r2SCAN+rVV10 run on GeH4 adsorbate on a hydroxylated monoclinic HfO2(-111) surface with terminal and bridging OH coverages of 2.3 and 2.3 per nm², respectively, molecular adsorption, coverage 0.76 nm⁻² (remark: not checked against measurements) finished: E_slab+ads − E_slab − E_ads,free = -0.47 eV
rev-vdW-DF2 run on PhSH adsorbed on TiN(111), with a full layer of O in the places of the next N, and H on one O in three, coverage 1.08 per nm², intact (remark: not checked against measurements; an idealized termination) finished: E_slab+ads − E_slab − E_ads,free = -0.80 eV
RPBE-D3//r2SCAN+rVV10 run on HCOOH adsorption complex on Si0.5Ge0.5(100)-(2x1) at an hydrogen coverage of one atom per dimer atom, molecular adsorption, coverage 0.82 nm⁻² (remark: not checked against measurements; one random arrangement of the alloy; at best metastable, as a reacted form is lower in r2SCAN+rVV10) finished: E_slab+ads − E_slab − E_ads,free = -0.25 eV
r2SCAN+rVV10 run on Zr(NMe2)4 adsorbed on bare monoclinic ZrO2(-111), coverage 0.75 per nm², intact (remark: not checked against measurements; at best metastable, as a reacted form is lower in r2SCAN+rVV10) finished: E_slab+ads − E_slab − E_ads,free = -3.70 eV
optB88-vdW//rev-vdW-DF2 run on Si3H8 on Si-terminated tetragonal WSi2(112) (remark: the same calculation in rev-vdW-DF2 missed its lab check) finished: chemisorption or physisorption energy (negative if bound) = -0.64 eV, formation energy referenced to gas-phase SiH4 and H2 = -0.44 eV
HSE06-D3//r2SCAN+rVV10 run on HCOOH on hydroxylated α-cristobalite SiO2(101) with 4.9 Q3 silanols per nm², molecular adsorption, coverage 0.61 nm⁻² (remark: the same calculation in r2SCAN+rVV10 missed its lab check) finished: E_slab+ads − E_slab − E_ads,free = -0.85 eV
vdW-DF2 run on GaMe3 adsorbed on W(110), with half a layer of O in threefold hollows (2×1), molecular adsorption, coverage 0.88 nm⁻² (remark: not checked against measurements; at best metastable, as a reacted form is lower in r2SCAN+rVV10) finished: E_slab+ads − E_slab − E_ads,free = -0.62 eV
rev-vdW-DF2 run on Si2H6 on an otherwise clean Mo(110) surface, molecular adsorption, coverage 0.89 nm⁻² (remark: the same calculation in r2SCAN+rVV10 missed its lab check; partly dissociated, with a bond stretched by over 18%; at best metastable, as a reacted form is lower in r2SCAN+rVV10) finished: E_slab+ads − E_slab − E_ads,free = -4.31 eV
CCSD(T)-corrected RPA+rSE//r2SCAN+rVV10 run on AlCl3 adsorbed on Si(100)-(2×1), with one F on each dimer atom, coverage 0.85 per nm², intact (remark: not checked against measurements; counts from the monomer, though the vapour can be largely dimers; at best metastable, as a reacted form is lower in r2SCAN+rVV10) finished: E_slab+ads − E_slab − E_ads,free = -1.02 eV
ωB97M-V//r2SCAN+rVV10 run on GaMe3 adsorbed on hydroxylated rutile SnO2(110), with 4.7 terminal OH and 4.7 bridging OH per nm², coverage 0.78 per nm², intact (remark: not checked against measurements; depends on the slab's thickness) finished: E_slab+ads − E_slab − E_ads,free = -0.86 eV
rev-vdW-DF2 run on SiF3CH3 on Si-terminated tetragonal MoSi2(112) (remark: this method missed its lab check) finished: chemisorption or physisorption energy (negative if bound) = -0.30 eV, formation energy (gas-phase reference states: CH4, SiH4, HF, H2) = -4.17 eV
RPBE//rev-vdW-DF2 run on AlF2I adsorbed on NiAl(110) exposing both Al and Ni atoms (remark: the same calculation in rev-vdW-DF2 missed its lab check; a bond is so stretched that an adsorbate may be little more than its pieces) finished: chemisorption or physisorption energy (negative if bound) = -1.09 eV, formation energy relative to Al(s), HF(g), HI(g) and H2(g) = -4.33 eV